DFT results

Task: estimate the PBEsol on HSE06 geometries result for C on O's site next to La on Zr's site in HfZrO4 (space group Pc) (polar orthorhombic phase, Hf and Zr in alternate (001) planes, charge 0, spin 1/2, on the O site with 1 Hf and 2 Zr at a mean 2.11 Å, about C1 symmetry, nucleus: O with 2 Hf at 2.05 to 2.15 Å and 1 Zr at 2.14 Å, 2.86 Å from the atom with the most spin).
Answer: ¹⁷O A$_{iso}$ -8.64 MHz, ¹⁷O dipolar hyperfine coupling T (A∥ = a$_{iso}$ + 2T) -3.28 MHz, ¹⁷O quadrupole coupling constant 1.87 MHz and Voronoi spin population of the atom 0.024 electrons